With HSE06 at r2SCAN's lattice, we obtain for the Na_Cu–H_i complex in cuprite (Cu2O) (charge 0, C1 but nearly Cs symmetry) an average distance between the defect H atom and 3 neighboring Cu atoms of 1.769 Å.